Simulation summary

With DFT (LDA), we obtain for CoLuH6 in R-3m, #166 an electron effective mass of 0.64 m0.

With DFT-r2SCAN, we obtain for InCu2Eu2 in Immm, #71 a magnetic moment of 2.84 μB/atom.

With PET-OMat-S (machine-learned potential), we obtain for Ag2Hf in P6/mmm, #191 an elastic stiffness c44 of 23.36 GPa, a νH of 0.332, a longitudinal sound velocity vl (polycrystalline) of 3.650 km/s, a polycrystalline shear wave velocity of 1.829 km/s and an elastic Debye temperature θD of 229.9 K.

With DFT-r2SCAN, we obtain for BiCaKI6 in P312, #149 (-0.8% biaxial strain in the (0001) plane) a lattice parameter a of 7.917 Å, a c-axis lattice parameter of 7.726 Å, a volumetric mass density of 4.156 g/cm^3, an average nearest-neighbor distance of 3.148 Å, a shortest Bi–X distance (X in the first shell) of 3.097 Å and a maximum first-shell Bi–neighbour separation r_max of 3.097 Å.